First-principles data

Within r²SCAN+U, Ca2NpVO6 (space group P2_1/c) is found to have an electron occupation of the 2p subshell per oxygen atom of 4.9 and a VBM-referenced center of mass of the occupied O 2p partial DOS of -3.92 eV.